First-principles data

TiS2, two-dimensional crystal, bilayer, one layer rotated by 180°, S directly above S | DFT (PBE) | density of states within about 0.2 eV of the Fermi energy: 0.139 states/eV per atom
HfSeTe, sheet, two layers, turned 180°, Te over Hf | PBE+D3(BJ) | density of states within about 0.2 eV of the Fermi energy: 0.222 states/eV per atom | bilayer binding energy: 0.394 J/m^2
FeBr2, two-dimensional crystal, bilayer, parallel stacking, Br over Fe | r2SCAN+rVV10 | density of states within about 0.2 eV of the Fermi energy: 0.840 states/eV per atom | spin polarisation of the electronic states near the Fermi level: -100 % | maximum spin magnetic moment on a single atom: 3.579 Bohr magnetons | bilayer binding energy: 0.209 J/m^2
B2S2Te, sheet, two layers, parallel, S over S | PBE+D3(BJ) | density of states within about 0.2 eV of the Fermi energy: 0.289 states/eV per atom | bilayer binding energy: 0.316 J/m^2